Calculated properties

Q: What does MACE-MPA-0 (machine-learned potential) give for Nb3SrS6 [R3m]?
A: The lowest zone-center optical phonon frequency (negative if imaginary) is 40.54 cm-1.

Task: estimate the PBE+D3(BJ) result for HfSSe [P-3m1] (P-3m1 order with 12% unlike pairs).
Answer: volume per atom 22.8 Å3/atom

Task: estimate the GGA-PBE result for Co7Lu4Ge6 [Im-3m].
Answer: formation energy from the elements -0.59 eV per atom

Task: estimate the r²SCAN result for GeSiO4 [Cmmm] (+3% uniaxial strain along [100]).
Answer: electron effective mass 0.35 m_e